We ran DFT-PBEsol on Li2CoCuO4 [I-4m2, tetragonal] and found that its crystal density is 5.098 g/cc, its mean nearest-neighbour (NN) spacing is 1.930 Å, its lattice parameter a is 3.943 Å, its cell length c is 8.394 Å and its avg. NN distance at the Co site (6 neighbors) is 1.944 Å.

We ran DFT-r2SCAN on HfSn5N8 [I-4, tetragonal] and found that its crystal density is 6.929 g/cc, its mean nearest-neighbour (NN) spacing is 2.047 Å, its lattice parameter a is 7.499 Å, its cell length c is 7.536 Å and its avg. NN distance at the Sn site (4 neighbors) is 2.054 Å.

We ran DFT-PBEsol on W3CP2 [R32, rhombohedral] and found that its crystal density is 13.35 g/cc, its mean nearest-neighbour (NN) spacing is 2.338 Å, its lattice parameter a is 5.424 Å, its cell length c is 9.161 Å and its avg. NN distance at the W site (6 neighbors) is 2.372 Å.

When Ca2ZrTiO6 [Pmm2] is calculated with DFT-PBE, the crystal density is 3.787 g/cc, the mean nearest-neighbour (NN) spacing is 2.002 Å, the lattice parameter a is 3.891 Å, the unit-cell edge length b is 7.736 Å, the cell length c is 4.592 Å and the avg. NN distance at the Ca site (12 neighbors) is 2.857 Å.

In the lab, NiSi (B31 (MnP type), Pnma) shows a density of 5.86 g/cm³. We ran DFT-PBEsol on NiSi [P4/mmm] and found that its crystal density is 6.534 g/cc, its mean nearest-neighbour (NN) spacing is 2.429 Å, its lattice parameter a is 2.829 Å, its cell length c is 2.756 Å and its avg. NN distance at the Ni site (7 neighbors) is 2.429 Å.

We ran DFT-PBE on B2AlP2Sb [P3m1, trigonal] and found that its crystal density is 3.781 g/cc, its mean nearest-neighbour (NN) spacing is 2.065 Å, its lattice parameter a is 3.611 Å, its cell length c is 9.038 Å and its avg. NN distance at the Sb site (3 neighbors) is 2.247 Å.

In experiments on SnAs (Fm-3m), a = 5.68 Å (rock-salt). When rock-salt SnAs [Fm-3m] is calculated with DFT-PBEsol, the crystal density is 6.888 g/cc, the mean nearest-neighbour (NN) spacing is 2.858 Å, the lattice parameter a is 5.716 Å and the avg. NN distance at the As site (6 neighbors) is 2.858 Å.

When Zr2NSe [R-3m, rhombohedral] is calculated with DFT-PBEsol, the crystal density is 7.293 g/cc, the mean nearest-neighbour (NN) spacing is 2.402 Å, the lattice parameter a is 3.436 Å, the cell length c is 18.41 Å and the avg. NN distance at the Se site (6 neighbors) is 2.785 Å.

We ran DFT-PBE on CoNi3Si2 [P-3m1, trigonal] and found that its crystal density is 7.395 g/cc, its mean nearest-neighbour (NN) spacing is 2.333 Å, its lattice parameter a is 3.890 Å, its cell length c is 4.988 Å and its avg. NN distance at the Co site (14 neighbors) is 2.552 Å.

We ran DFT-r2SCAN on Cd4HgSe5 [I-4m2] and found that its crystal density is 5.971 g/cc, its mean nearest-neighbour (NN) spacing is 2.660 Å, its lattice parameter a is 4.353 Å, its cell length c is 30.68 Å and its avg. NN distance at the Hg site (4 neighbors) is 2.678 Å.

When Sr2HfMnO6 [I4/m, tetragonal] is calculated with DFT-PBEsol, the crystal density is 6.880 g/cc, the mean nearest-neighbour (NN) spacing is 2.059 Å, the lattice parameter a is 5.549 Å, the cell length c is 7.912 Å and the minimum Mn–neighbor distance d_min is 1.897 Å.

We ran DFT-PBEsol on HfNbSiGe [Pmm2, orthorhombic] and found that its crystal density is 9.232 g/cc, its mean nearest-neighbour (NN) spacing is 2.639 Å, its lattice parameter a is 3.710 Å, its unit-cell edge length b is 7.648 Å, its cell length c is 4.718 Å and its avg. NN distance at the Hf site (11 neighbors) is 2.882 Å.

When GeZn3O4 [P3m1, trigonal] is calculated with DFT-PBE, the crystal density is 5.151 g/cc, the mean nearest-neighbour (NN) spacing is 2.019 Å, the lattice parameter a is 3.311 Å, the cell length c is 11.30 Å and the avg. NN distance at the Ge site (4 neighbors) is 2.235 Å.

We ran DFT-r2SCAN on CdHgS2 [R3m] and found that its crystal density is 6.067 g/cc, its mean nearest-neighbour (NN) spacing is 2.555 Å, its lattice parameter a is 4.183 Å, its cell length c is 20.43 Å and its avg. NN distance at the Cd site (4 neighbors) is 2.550 Å.

When ZrSSe [P2/m] is calculated with PBE+D3(BJ), the crystal density is 4.835 g/cc, the mean nearest-neighbour (NN) spacing is 2.600 Å, the lattice parameter a is 5.913 Å, the unit-cell edge length b is 3.688 Å, the cell length c is 6.373 Å and the conventional unit-cell parameter β is 91.10 °.

We ran DFT-PBE on RhCo [P4/mmm, tetragonal] and found that its crystal density is 10.58 g/cc and its mean nearest-neighbour (NN) spacing is 2.605 Å.

When Mn3ZnO4 [R-3m, rhombohedral] is calculated with DFT-PBEsol, the crystal density is 5.962 g/cc, the mean nearest-neighbour (NN) spacing is 2.167 Å, the lattice parameter a is 3.073 Å, the cell length c is 30.06 Å and the avg. NN distance at the Zn site (6 neighbors) is 2.153 Å.

When YScInN3 [Cmcm, orthorhombic] is calculated with DFT-PBEsol, the crystal density is 6.313 g/cc, the mean nearest-neighbour (NN) spacing is 2.276 Å, the lattice parameter a is 4.678 Å, the unit-cell edge length b is 13.95 Å and the cell length c is 4.687 Å.

We ran DFT (LDA) on GaAlN2 [P3m1, trigonal] and found that its crystal density is 4.882 g/cc, its mean nearest-neighbour (NN) spacing is 1.890 Å, its lattice parameter a is 3.115 Å, its cell length c is 5.048 Å and its minimum Ga–neighbor distance d_min is 1.914 Å.

In experiments on SnS (Fm-3m), a = 5.8 Å (NaCl type, 298 K). In experiments on SnS (orthorhombic, Pnma), the density is 5.22 g/cm³ (298 K). When rock-salt tin monosulfide is calculated with DFT-PBEsol, the crystal density is 5.307 g/cc, the mean nearest-neighbour (NN) spacing is 2.868 Å, the lattice parameter a is 5.736 Å and the avg. NN distance at the Sn site (6 neighbors) is 2.868 Å.

Measurements on NaI (Fm-3m) find a density of 3.67 g/cm³ (undoped). When sodium iodide (NaI) [Pm-3m, cubic] is calculated with DFT-PBE, the crystal density is 3.711 g/cc, the mean nearest-neighbour (NN) spacing is 3.519 Å, the lattice parameter a is 4.063 Å and the avg. NN distance at the I site (8 neighbors) is 3.519 Å.

We ran DFT-PBEsol on MgSnS2 [P4/mmm] and found that its crystal density is 4.116 g/cc, its mean nearest-neighbour (NN) spacing is 2.750 Å, its lattice parameter a is 3.898 Å, its cell length c is 5.500 Å and its avg. NN distance at the Sn site (6 neighbors) is 2.754 Å.

When MgPbAs2 [P3m1, trigonal] is calculated with DFT-r2SCAN, the crystal density is 5.428 g/cc, the mean nearest-neighbour (NN) spacing is 2.629 Å, the lattice parameter a is 4.365 Å, the cell length c is 7.069 Å and the avg. NN distance at the Pb site (4 neighbors) is 2.755 Å.

When HfS2 (hexagonal, P-3m1) is measured, the density is 6.03 g/cm³ (theoretical density). When hafnium disulfide (HfS2) [I4_1/amd, tetragonal] is calculated with DFT-PBE, the crystal density is 5.630 g/cc, the mean nearest-neighbour (NN) spacing is 2.525 Å, the lattice parameter a is 5.035 Å, the cell length c is 11.29 Å and the minimum Hf–neighbor distance d_min is 2.525 Å.

In experiments on unstrained KZnF3 (cubic perovskite, Pm-3m), the density is 4.024 g/cm³ (295 K, X-ray density). We ran DFT-PBE on cubic perovskite potassium zinc fluoride (-1.6% uniaxial strain along [001]) and found that its crystal density is 3.838 g/cc, its mean nearest-neighbour (NN) spacing is 2.222 Å, its shortest F–neighbor distance in the first coordination shell is 2.031 Å, its distance from F to its farthest first-shell neighbor is 2.074 Å and its mean ε_trans is 0.481 %.

When HfTa2C3 [P2_1/m, monoclinic] is calculated with DFT-r2SCAN, the crystal density is 13.85 g/cc, the mean nearest-neighbour (NN) spacing is 2.248 Å, the lattice parameter a is 5.537 Å, the unit-cell edge length b is 3.194 Å, the cell length c is 7.814 Å and the conventional unit-cell parameter β is 90.04 °.

When TiOSe [F-43m, cubic] is calculated with DFT-PBEsol, the crystal density is 5.233 g/cc, the mean nearest-neighbour (NN) spacing is 2.451 Å, the lattice parameter a is 5.660 Å and the avg. NN distance at the Ti site (8 neighbors) is 2.451 Å.

Experimentally, FeB (Pnma) has a density of 6.75 g/cm³. We ran DFT-PBE on B27 iron monoboride (spins alternating (010) planes) and found that its crystal density is 6.893 g/cc and its mean nearest-neighbour (NN) spacing is 1.968 Å.

We ran DFT-PBE on HfTaCN [P3m1, trigonal] and found that its crystal density is 13.92 g/cc, its mean nearest-neighbour (NN) spacing is 2.236 Å, its lattice parameter a is 3.123 Å, its cell length c is 5.445 Å and its avg. NN distance at the Ta site (6 neighbors) is 2.236 Å.

We ran DFT-PBE on Cu4CoPtNi2 [P4mm, tetragonal] and found that its crystal density is 10.78 g/cc, its mean nearest-neighbour (NN) spacing is 2.480 Å, its lattice parameter a is 2.917 Å, its cell length c is 11.33 Å and its d_avg (Cu site to first-shell neighbours) is 2.534 Å.

We ran DFT-r2SCAN on CoRuNiSi6 [P3m1] and found that its crystal density is 5.335 g/cc, its mean nearest-neighbour (NN) spacing is 2.314 Å, its lattice parameter a is 3.819 Å, its cell length c is 9.541 Å and its avg. NN distance at the Ru site (8 neighbors) is 2.422 Å.

We ran DFT-PBE on SnSi7 [R3m, rhombohedral] and found that its crystal density is 2.957 g/cc, its mean nearest-neighbour (NN) spacing is 2.389 Å, its lattice parameter a is 3.964 Å, its cell length c is 39.03 Å and its avg. NN distance at the Sn site (4 neighbors) is 2.542 Å.